Simulation summary

Calculations on a neutral Mg monovacancy in RuMgO₄ (space group Pnc2, No. 30) (24-atom cell) with PBEsol yield a DOS within ~0.4 eV of EF of 0.473 states/eV per atom.

Calculations on Al₂Au₄ScMg (space group R3̄m, No. 166) with HISS yield a DOS within ~0.4 eV of EF of 0.312 states/eV per atom.

With vdW-DF-cx, we obtain for TiW₂SiC₄ (space group P3m1, No. 156) (remark: doubtful: the average over energy may be far from the value at the Fermi level itself, and can even change the other way) a DOS within ~0.4 eV of EF of 0.418 states/eV per atom.

Calculations on LiSiGeAs3 (space group Cc) with PBEsol yield a DOS within ~0.4 eV of EF of 0.112 states/eV per atom, a G_VRH of 22.91 GPa, a Young's modulus E in the Hill approximation of 59.63 GPa, a maximum phonon frequency at Γ (simulation cell) of 427.9 cm^-1, a mixing energy relative to LiGe₂As₃ and LiSi₂As₃ in the Imm2 structure of -1.741 meV atom⁻¹ and a Poisson's ratio (Hill) of 0.301.

Calculations on a neutral Co vacancy (site 4 of 4) in Ti3TaCo8 (space group R3m) (36-atom cell) with r²SCAN (remark: doubtful) yield a DOS within ~0.4 eV of EF of 1.161 states/eV per atom, a spin polarisation of the electronic states near the Fermi level of -24.08 %, a total spin magnetic moment of the cell of 23.36 μ_B and a highest spin magnetic moment among all atomic sites of 1.606 μ_B.

Calculations on Si substituting for Ge in ZrCuGe (space group I4/mmm) (1 in 10) with r²SCAN yield a DOS within ~0.4 eV of EF of 0.317 states/eV per atom.

Calculations on a neutral Y monovacancy in Zn₃YMg₃ (space group P6₃/m, No. 176) (28-atom cell) with PBEsol yield a DOS within ~0.4 eV of EF of 0.459 states/eV per atom.

Calculations on Lu incorporated on the Ti sublattice (11-fold site) in SnTi₂ (space group P6₃/mmc, No. 194) (4.17% Lu) with HSE12s (remark: doubtful: the average over energy may be far from the value at the Fermi level itself, and can even change the other way) yield a DOS within ~0.4 eV of EF of 0.480 states/eV per atom.

Calculations on Au incorporated on the Cu sublattice in CuRhZrSi₂ (space group I4̄m2, No. 119) (1 in 5) with r²SCAN yield a DOS within ~0.4 eV of EF of 0.450 states/eV per atom.

With PBEsol, we obtain for Na substituting for Ba (site 2 of 2) in 6H-BaFeO3 (space group P63/mmc) (1 in 6) a DOS within ~0.4 eV of EF of 0.286 states/eV per atom, a spin polarisation of the electronic states near the Fermi level of -18.51 %, a total spin magnetic moment of the cell of 20.16 μ_B and a highest spin magnetic moment among all atomic sites of 3.414 μ_B.

Calculations on Ti incorporated on the Rh sublattice (12-fold site) in Al₅Rh₂ (space group P6₃/mmc, No. 194) (1 in 8) with WC yield a DOS within ~0.4 eV of EF of 0.337 states/eV per atom.

With r²SCAN+D3(BJ), we obtain for La4CSe3 (space group P2/c) a DOS within ~0.4 eV of EF of 0.384 states/eV per atom.

Calculations on PtCo₂Nb (space group P4/mmm, No. 123) with BEEF-vdW yield a DOS within ~0.4 eV of EF of 0.601 states/eV per atom, a spin polarisation of the electronic states near the Fermi level of -34.54 % and a highest spin magnetic moment among all atomic sites of 0.562 μ_B.

Calculations on a neutral Y-on-In antisite (site 2 of 2) in In₆YLa (space group P6̄m2, No. 187) (24-atom cell) with HSE06 yield a DOS within ~0.4 eV of EF of 0.349 states/eV per atom.

Calculations on a neutral Au monovacancy in AlAuNiZr (space group P6̄m2, No. 187) (32-atom cell) with WC yield a DOS within ~0.4 eV of EF of 0.555 states/eV per atom.

Calculations on a neutral Al monovacancy (site 2 of 2) in Al₄CuNiCo₂ (space group Amm2, No. 38) (32-atom cell) with SG4 yield a DOS within ~0.4 eV of EF of 0.570 states/eV per atom.

Calculations on Zn incorporated on the Al sublattice in Al₂Ti₆N (space group P3̄m1, No. 164) (1 in 6) with r²SCAN yield a DOS within ~0.4 eV of EF of 0.917 states/eV per atom.

With LDA, we obtain for LaPd2Hg2 (space group Fmmm) a DOS within ~0.4 eV of EF of 0.549 states/eV per atom.

Calculations on NiMg₂Si(101̄0) surface (space group P6₃/mmc, No. 194) (3.5 Å film) with r²SCAN+rVV10 yield a DOS within ~0.4 eV of EF of 0.409 states/eV per atom.

Calculations on TaNi6In (space group P4/mmm) with HSE06 yield a DOS within ~0.4 eV of EF of 0.161 states/eV per atom.

With SOGGA, we obtain for a neutral W vacancy (site 4 of 4) in W7MoN8 (space group P2) (32-atom cell) a DOS within ~0.4 eV of EF of 0.448 states/eV per atom.

With PBEsol, we obtain for In incorporated on the Au sublattice in AgAu₄ (space group C2/m, No. 12) (1 in 24) a DOS within ~0.4 eV of EF of 0.279 states/eV per atom.

Calculations on Fe₃RuTa₂ (space group P6₃/mmc, No. 194) with PBEsol yield a DOS within ~0.4 eV of EF of 1.220 states/eV per atom, a spin polarisation of the electronic states near the Fermi level of -3.36 % and a highest spin magnetic moment among all atomic sites of 0.463 μ_B.

Calculations on Si incorporated on the C sublattice in ZnC (space group P3̄m1, No. 164) (1 in 18) with r²SCAN+D3(BJ) yield a DOS within ~0.4 eV of EF of 0.157 states/eV per atom.

Calculations on a neutral Br-on-Au antisite in AuK₂Br₄ (space group P4/mmm, No. 123) (28-atom cell) with HSE06 yield a DOS within ~0.4 eV of EF of 0.297 states/eV per atom.

Calculations on Ga₈Au₃Ag₃Sr₂ (space group Immm, No. 71) with LDA yield a DOS within ~0.4 eV of EF of 0.374 states/eV per atom.

Calculations on a neutral Sb-on-Ir antisite (site 3 of 3) in SnIr₄Sr₂Sb₃ (space group P4̄m2, No. 115) (30-atom cell) with optB88-vdW yield a DOS within ~0.4 eV of EF of 0.557 states/eV per atom.

With SOGGA, we obtain for Ni₆Fe₅Mn (space group P4/mmm, No. 123) a DOS within ~0.4 eV of EF of 0.941 states/eV per atom, a spin polarisation of the electronic states near the Fermi level of -6.17 % and a highest spin magnetic moment among all atomic sites of 2.557 μ_B.

Calculations on Cd incorporated on the Sb sublattice in SnPt₅Sb (space group P4/mmm, No. 123) (1 in 4) with PBEsol yield a DOS within ~0.4 eV of EF of 0.295 states/eV per atom.

Calculations on Ni₄PdCo₂Fe (space group P4̄m2, No. 115) with BEEF-vdW yield a DOS within ~0.4 eV of EF of 1.097 states/eV per atom, a spin polarisation of the electronic states near the Fermi level of -66.72 % and a highest spin magnetic moment among all atomic sites of 2.718 μ_B.

With optB86b-vdW, we obtain for Y incorporated on the Zr sublattice (site 3 of 3) in RuZr₅ (space group P4/mmm, No. 123) (1 in 20) a DOS within ~0.4 eV of EF of 1.175 states/eV per atom.

Calculations on a neutral Mg self-interstitial in D019 YMg₃ (24-atom cell) with HSEsol yield a DOS within ~0.4 eV of EF of 0.522 states/eV per atom.